Simulation summary

At the r²SCAN level, Ca3CuAu6Ge4 (space group #44) shows a CIE L* of 77, an a* of 1, a b* value of 0.00 and a C*ab of 1.

At the HSE level, RbK2GdNb2O8 (space group #164) shows a calculated direct band gap of 5.89 eV.

At the r²SCAN level, Sr2GaSn6 (space group #38) shows a Ga 4s electron count per atom (filled states) of 1.2, a band center ε_4s − EF of occupied Ga states of -7.30 eV, a Ga 4p electron count per atom (filled states) of 2.4, a band center ε_4p − EF of occupied Ga states of -4.19 eV, a Sn 5s electron count per atom (filled states) of 1.5 and a band center ε_5s − EF of occupied Sn states of -7.17 eV.

At the r²SCAN+U level, BaMnAlF7 (space group #15) shows a cell volume per atom of 12.9 A^3/atom.

According to r²SCAN, NbNi4Au (space group #216) has a free-carrier plasma energy without interband screening of 2.35 eV, a localised surface plasmon Q factor (−ε1/ε2) for 633 nm light of 0.23, a percentage of solar radiation absorbed by an opaque slab of 35 %, a fraction of daylight transmitted by a 10-nm-thick film of 18 % and a mean imaginary part of the interband dielectric function from 800 to 2500 nm of 69.

According to r²SCAN, PrAu2Si2 (space group #139) has a Pr 5d electron count per atom (filled states) of 2.3, a band center ε_5d − EF of occupied Pr states of -2.94 eV, an Au 5d electron count per atom (filled states) of 9.6, a band center ε_5d − EF of occupied Au states of -5.67 eV, a Si 3p electron count per atom (filled states) of 3.1 and a band center ε_3p − EF of occupied Si states of -4.08 eV.

At the r²SCAN+rVV10 level, C6H16Cu2F4N2O6P2 (space group P21/c) shows a magnetic moment at the Cu site of 0.73 Bohr magnetons.

At the r²SCAN level, Mg2Cu6Sb5 (space group #139) shows a cell volume per atom of 21.4 A^3/atom.